Computed values

| Compound | Symmetry | Case | Functional | Remark | Result |
|---|---|---|---|---|---|
| bare Ge(100), with buckled dimers (p(2×2)) | - | C atom (in CH3; bonded to 3 H, and to Ge of the surface) of reacted Pt(MeCp)Me3 (split into C8H13Pt (on Ge) and CH3 (on Ge)), coverage 0.78 per nm² | HSE06 ΔSCF on r2SCAN+rVV10 geometries | not checked against measurements; other products may be lower | core-level C 1s binding-energy shift (relative to C bonded to 3 H and Pt in gaseous Pt(MeCp)Me3) -0.90 eV |
| wurtzite Al0.67Sc0.33N(0001) thin-film capacitor with its top and bottom Nb(111) electrodes shorted together | - | single-domain ordered alloy film of 8 cation planes, less abundant cation in zigzag chains, atomically sharp contacts to bcc niobium strained to the film | PBEsol on r2SCAN+rVV10 geometries | the same calculation in HSE06 missed its lab check; the electrode is strained by up to 5.3% | Φn (P pointing away from the interface) 0.87 eV; electron Schottky barrier height with polarization pointing toward the interface 0.66 eV; hole SBH at the interface on the tail side of the polarization vector 1.92 eV; p-type Schottky barrier with polarisation pointing towards the interface 2.14 eV |
| indium(III) nitride | - | Zr-for-In substitution (Zr_In), defects of charge +1 at 1×10²⁰ cm⁻³, no scattering by free electrons or holes, mean over crystal directions | PBEsol (partly with r2SCAN force constants) + T-matrix and Boltzmann transport | the same calculation in r2SCAN missed its lab check on dopants that give free carriers; the defect's scattering is probably a little low; the host's gap nearly or wholly closes in this functional | 200 K lattice thermal conductivity 124 W m⁻¹ K⁻¹; 400 K lattice thermal conductivity 58.7 W m⁻¹ K⁻¹; 600 K lattice thermal conductivity 37.9 W m⁻¹ K⁻¹ |
| quartz (silicon dioxide) | P3221 | defect pair of a Mg-for-Si substitution and the O vacancy (Mg_Si–V_O), net spin moment: 0 μB for charge 0, 1 μB for charge -1, metastable defect configuration for charge -1 | HISS | such values missed their lab check | vertical photoionisation energy for electron release from charge state -1 5.84 eV; vertical emission energy for radiative hole capture at charge state -1 3.13 eV |
| Ga vacancy near the GaN(0001)/HfO2 interface | - | 6.1 Å deep in GaN from interface 1, the Ga-polar (0001) face of GaN in contact with HfO2, 4-fold N coordinated | r2SCAN | one site in one model; a broken-symmetry spin state; the same calculation in HSE06 missed its lab check | effective correlation energy U for defect charge q = 0 0.85 eV |
| bare Si(100) p(2×2) surface with tilted dimers | - | C atom (bonded to 2 C and O) of intact adsorbed phenol, coverage = 0.85/nm2 | r2SCAN ΔSCF on r2SCAN+rVV10 geometries | less sure, as electrons probably drifted into a level that the hole pulls down | C 1s core ionization energy (relative to the vacuum level of the surface with no adsorbate, calibrated using one experimental peak) 290.78 eV |
| dissociation of Mo(HBr)(NH2)Br* into Mo(NH2)Br* and HBr* on Mo/N-terminated β-Mo2N(001) | - | - | harmonic transition-state theory on RPBE//rev-vdW-DF2 | the program warned about an electronic state | log10 of the backward rate constant in site⁻¹ s⁻¹ at 300 °C and unit coverages 11.7 |
| (0001) surface of β-Si3N4 with OH and NH coverages of 6.0 and 6.0 nm⁻² | - | Ga atom (bonded to 3 C, and to O of the surface) of intact adsorbed GaMe3, coverage = 0.67/nm2 | PBEsol ΔSCF on r2SCAN+rVV10 geometries | not checked against measurements; the surface is metastable, as it has a lower form | XPS shift ΔEB of Ga 2p3/2 relative to Ga with 3 C neighbours in trimethylgallium vapour -1.21 eV |
| Si2H6 on Si-precovered (13.7 nm⁻²), Si-terminated NbSi2(10-12) | - | lateral cell area: 1.53 nm² | RPBE//rev-vdW-DF2 | the same calculation in rev-vdW-DF2 missed its lab check on clean surfaces; an adsorbed state may be short-lived; it may split as it lands; the layer has a lower arrangement that the search missed; it binds differently on the clean surface | E_ads − E_ads(clean surface), positive if weaker 0.41 eV |
| alpha-quartz germania | - | defect pair of a N-for-O substitution and a P-for-Ge substitution (N_O–P_Ge), lowest-energy configuration for each charge state | r2SCAN | the pair may not be bound; the supercell may bias an open shell's anisotropy; not checked against measurements | formation energy shift per percent of tensile biaxial (001) strain, q = +1, at EF = EV 33 meV/%; strain sensitivity of the defect formation energy under [100] uniaxial tensile stress, signed minimum over orientations (q = +1, Fermi level at VBM) 2 meV/%; formation energy change per unit tensile strain under [100] uniaxial stress, highest value over orientations, q = +1, EF at the valence band maximum 25 meV/% |
| vacancy on the P site near the interface of HfO2 and In-terminated InP (001) | - | 2.0 Å into the InP from interface 2, the lower cation-terminated (001) face of InP against HfO2, at a site bonded to 4 In | HSE06 | one site in one model | total spin magnetic moment (q = +3) 0.00 μ_B; minimum In–In distance across the vacancy (q = +3) 3.88 angstrom |
| CH3C(O)O* → CH2C(O)O* + H* on Ir(100) | - | - | optB88-vdW//rev-vdW-DF2 | not checked against measurements | reaction energy for separately adsorbed reactants and products 0.02 eV |
| divanadium nitride | P-31m | migration of the Mn interstitial | r2SCAN | not checked against measurements; a lower path may be missing | barrier to migration parallel to the (001) plane 1.37 eV; upper-bound activation energy for migration in three dimensions 1.73 eV; formation energy of the highest transition state for Mn migration, referenced to bulk Mn 5.54 eV |
| magnesia | - | defect pair of a Li-for-Mg substitution and a N-for-O substitution (Li_Mg–N_O), lowest-energy configuration for each charge state | DD-r2SCAN | the supercell may bias an open shell's anisotropy; not checked against measurements | lower bound over defect orientations of the formation energy change per unit tensile biaxial strain in the (001) plane, defect charge 0 -56 meV/%; upper bound over defect orientations of the formation energy change per unit tensile biaxial strain in the (001) plane, defect charge 0 -40 meV/%; minimum ∂E_form/∂ε over orientations, uniaxial tension along [110] with lateral relaxation, charge state 0 -62 meV/%; maximum ∂E_form/∂ε over orientations, uniaxial tension along [110] with lateral relaxation, charge state 0 10 meV/% |
| anatase titania | I41/amd | Co-for-Ti substitution (Co_Ti), total spin moment of 4 μB in the -1 charge state and 3 μB in the -2 charge state | DD-r2SCAN + one-dimensional multiphonon theory with HSE06 coupling | the host also self-traps holes; from an extrapolated curve; other routes probably dominate; such values missed their lab check badly, and real capture can be far faster | hole capture cross-section σp at 300 K via direct multiphonon emission, defect charge q = -2 before capture 4e-21 cm² |
| adsorbate-free (0001) surface of the α polymorph of Al2O3 | - | band of the antisymmetric Mo-F stretch of F bonded to Mo (one mode per cell) at the reacting site after the step MoF6 → MoF5* + F*, A_cell = 1.4 nm² | rev-vdW-DF2 | the product may have lower forms | mean internuclear distance r of the bonds taking part in the stretch 1.867 angstrom |
| reaction HfCp2N* → HfCp2* + N* on Hf/N-terminated HfN(100) | - | - | optB88-vdW//rev-vdW-DF2 | this method puts whole depositions too far uphill; an adsorbate's ring lies on the surface, and has nearly left its metal | reaction energy for separately adsorbed reactants and products 2.31 eV |
| TaSi2 | P6222 | V on Ta's site | r2SCAN | not checked against measurements | solution energy of V relative to bulk V and bulk Ta 0.22 eV |
| silicon carbide | P63mc | Ta_Si at a 90° Si-core Shockley partial on the (0001) basal plane, 4H polytype, Burgers vector 1/3⟨1-100⟩, line along ⟨11-20⟩, glide plane (0001), core structure: glide set, with the double-period reconstruction, one defect per 12.3 Å of line | dielectric-dependent r2SCAN hybrid on r2SCAN geometries | the same calculation in r2SCAN missed its lab check in Si | defect–dislocation binding energy for q = +1, positive for attraction 0.99 eV |
| CH2OH adsorbed on Rh(111) precovered with 1.3 hfac per nm² | - | 1.57 nm² cell, hfac: hexafluoroacetylacetonate | rev-vdW-DF2 | - | shortest C–Rh bond length between adsorbate and surface 2.08 angstrom; shortest O–Rh bond length between adsorbate and surface 2.20 angstrom; C-H bond length of the adsorbed species 1.10 angstrom; C-O bond length of the adsorbed species 1.44 angstrom; O-H bond length of the adsorbed species 1.00 angstrom |
| gaseous AsH2(hmds)⁺ | - | doublet, cation of: (bis(trimethylsilyl)amino)arsine | ωB97X-D3(BJ) | - | Hirshfeld partial charge on arsenic 0.42 e; Hirshfeld partial charge of each terminal H ligand at the As center 0.05 e; Hirshfeld charge of the N(SiMe₃)₂ ligand 0.48 e; integrated spin density on the As atom (Hirshfeld partitioning) 0.35; Hirshfeld spin density on each terminal H of the central As atom 0.05; Hirshfeld spin population on the bis(trimethylsilyl)amido ligand 0.55 |
| amorphous indium gallium zinc oxide with an atomic ratio of In:Ga:Zn = 2:3:1 | - | Ga atom (neighbours O at 1.83, 1.87, 1.93, 2.03 and 2.09 Å; nearest metal Ga at 3.01 Å; 2.85 Å from the defect) at interstitial H (charge +1; as a hydroxyl; nearest metals Ga at 2.6 Å, Ga at 2.6 Å, In at 2.7 Å, Zn at 2.8 Å and Ga at 2.8 Å) | r2SCAN ΔSCF | not checked against measurements; a learned potential made the glass; includes a lasting rearrangement of the glass; without the cell's charged background, about 0.2 eV higher per unit of positive charge | Ga 2p chemical shift in binding energy, referenced to the average of all Ga sites in the defect-free film -0.02 eV |
| elementary step W(CH3)6* → W(CH3)5* + CH3* on the Si-terminated tetragonal WSi2(112) slab bearing 14.5 additional Si adatoms per nm² | - | lateral cell area: 1.24 nm² | r2SCAN+rVV10//rev-vdW-DF2 | the same calculation in rev-vdW-DF2 missed its lab check on clean surfaces' barriers; the search may have missed a lower arrangement of the layer | Ea,app (from the gas-phase reactant) 0.01 eV |
| hydroxylated monoclinic HfO2 (-111) with terminal and bridging OH densities of 2.3 and 2.3 nm⁻² respectively | - | reaction O-H* + SiH3Cl → O-SiH3* + HCl (first ligand exchange), lateral cell size 1.31 nm² | r2SCAN+rVV10 | other bonds change too | length of the newly formed Si–O bond in the product 1.64 angstrom |